DFT results

Q: What does B3LYP-D4/C-PCM give for the first transition state in the aqueous cleavage of the Sn-O bond of Sn(CH3)(OH)2-OSn(OH)2CH3 (a cluster model of a tin-oxo resist) by HCl (3 further explicit waters, etchant at 1 mol/L, its parts already together, a path on which the metal first binds the new group; at this point: Sn-Cl forms and H transfer)?
A: The length of the Sn–O bond to the leaving group is 2.016 Å, the magnitude of the imaginary wavenumber is 48 cm⁻¹, the length of the forming Sn–Cl bond is 3.340 Å and the attack angle relative to the bond to the leaving group is 87 deg.

Q: What does ωB97X-D3(BJ) give for gaseous Sn(OMe)3 (name: trimethoxotin)?
A: The center–ligand internuclear distance R(Sn–O) is 1.969 Å, the smallest O–Sn–O bond angle is 104 deg and the largest O–Sn–O bond angle is 105 deg.

Task: estimate the ωB97X-D3(BJ) result for gaseous Sn(OEt) (name: ethoxotin).
Answer: Sn–O interatomic distance 1.970 Å

Task: estimate the B3LYP-D4/C-PCM result for the first transition state in the aqueous cleavage of the Sn-O bond of Sn(OH)3-OGa(OH)2(H2O) (a cluster model of an oxide of In, Ga, Zn or Sn, such as IGZO or ITO) by HF2⁻ (3 further explicit waters, etchant at 1 mol/L, a path on which the metal first binds the new group; at this point: Sn-F forms).
Answer: length of the Sn–O bond to the leaving group 2.127 Å, magnitude of the imaginary wavenumber 96 cm⁻¹, length of the forming Sn–F bond 2.948 Å and attack angle relative to the bond to the leaving group 85 deg

Q: What does B3LYP-D4/C-PCM give for the second transition state in the aqueous cleavage of the Sn-O bond of Sn(CH3)(OH)2-OSn(OH)2CH3 (a cluster model of a tin-oxo resist) by HO2⁻ (keeping its O-O bond) (3 further explicit waters, etchant at 1 mol/L, a path on which the metal first binds the new group; at this point: 2 H transfers)?
A: The length of the Sn–O bond to the leaving group is 2.022 Å and the magnitude of the imaginary wavenumber is 830 cm⁻¹.

Task: estimate the B3LYP-D4/C-PCM result for the first transition state in the aqueous cleavage of the Sn-O bond of Sn(OH)3-OSi(OH)3 (a cluster model of a silicate of Sn) by F⁻ (3 further explicit waters, etchant at 1 mol/L, a path on which the metal first binds the new group; at this point: Sn-F forms).
Answer: length of the Sn–O bond to the leaving group 1.987 Å, magnitude of the imaginary wavenumber 94 cm⁻¹, length of the forming Sn–F bond 2.963 Å and attack angle relative to the bond to the leaving group 78 deg

Task: estimate the B3LYP-D4/C-PCM result for the intermediate in the aqueous cleavage of the Sn-O bond of Sn(CH3)(OH)2-OSn(OH)2CH3 (a cluster model of a tin-oxo resist) by HF with H3O⁺ (3 further explicit waters, etchant at 1 mol/L, its parts already together, a path on which the metal first binds the new group; at this point: with the bond whole and a new group other than water on the metal).
Answer: length of the Sn–O bond to the leaving group 2.266 Å, tin–fluorine distance in the new bond 2.048 Å and angle θ between the newly formed bond and the bond to the leaving group (LG) 168 deg

Q: What does B3LYP-D4/C-PCM give for the first intermediate in the aqueous cleavage of the Sn-O bond of Sn(OH)3-OSi(OH)3 (a cluster model of a silicate of Sn) by HF2⁻ (3 further explicit waters, etchant at 1 mol/L, a path on which the metal first binds the new group; at this point: with the bond whole and a new group other than water on the metal)?
A: The length of the Sn–O bond to the leaving group is 2.020 Å, the tin–fluorine distance in the new bond is 2.010 Å and the angle θ between the newly formed bond and the bond to the leaving group (LG) is 93 deg.

Q: What does B3LYP-D4/C-PCM give for the transition state in the aqueous cleavage of the Sn-O bond of Sn(OH)3-OSn(OH)3 (a cluster model of SnO2) by water (no further explicit waters, etchant at 1 mol/L, hydrolysis; at this point: Sn-O breaks)?
A: The length of the Sn–O bond to the leaving group is 3.110 Å and the magnitude of the imaginary wavenumber is 72 cm⁻¹.

Task: estimate the B3LYP-D4/C-PCM result for the first transition state in the aqueous cleavage of the Sn-O bond of Sn(OH)3-OSn(OH)3 (a cluster model of SnO2) by oxalic acid (3 further explicit waters, etchant at 1 mol/L, a path on which the metal first binds the new group; at this point: Sn-O forms and H transfer).
Answer: length of the Sn–O bond to the leaving group 1.973 Å, magnitude of the imaginary wavenumber 52 cm⁻¹, length of the forming Sn–O bond 3.008 Å and attack angle relative to the bond to the leaving group 71 deg

Q: What does B3LYP-D4/C-PCM give for the third transition state in the aqueous cleavage of the Sn-O bond of Sn(OH)3-OZn(OH)(H2O)2 (a cluster model of an oxide of In, Ga, Zn or Sn, such as IGZO or ITO) by HF (3 further explicit waters, etchant at 1 mol/L, a path on which the metal first binds the new group; at this point: Sn-O breaks)?
A: The length of the Sn–O bond to the leaving group is 3.329 Å and the magnitude of the imaginary wavenumber is 70 cm⁻¹.

Task: estimate the B3LYP-D4/C-PCM result for the first intermediate in the aqueous cleavage of the Sn-O bond of Sn(CH3)(OH)2-OSn(OH)2CH3 (a cluster model of a tin-oxo resist) by NH3 (3 further explicit waters, etchant at 1 mol/L, a path on which the metal first binds the new group; at this point: with the bond whole and a new group other than water on the metal).
Answer: length of the Sn–O bond to the leaving group 2.004 Å, tin–nitrogen distance in the new bond 2.326 Å and angle θ between the newly formed bond and the bond to the leaving group (LG) 84 deg